Calculated properties

Co4PdNi (11-20) surface (P-6m2), 5.1 Å thick film; PBEsol; surface energy γ: 2.54 J/m^2
Mg3Tb (Fm-3m); PBEsol+SOC (remark: doubtful); N(E) within ~0.2 eV of EF: 2.233 states/eV per atom